{"formula": "F3Na11Te4", "sg": "No. 119", "xc": "DFT-r2SCAN", "computed VBM–CBM gap [eV]": 2.59}
{"formula": "PtI2", "sg": "Pnma", "xc": "r²SCAN+D4", "formation energy per atom [eV atom⁻¹]": -0.13, "experiment": "PtI2 (phase not stated): formation enthalpy = -17.15 kJ/mol (298 K)"}
{"formula": "Se4Th2Y", "sg": "No. 12", "xc": "r²SCAN+rVV10, for the best-conducting or the mean polarisation", "remark": "above a zero of ε1 at 0.55 eV that is too damped to count", "energy of the lowest-lying plasmon mode for the most conducting or the mean polarization [eV]": 13.62}
{"formula": "BaGeLi2O4", "sg": "No. 121", "xc": "DFT-r2SCAN", "magnetization M [Bohr magnetons per atom]": 0.00}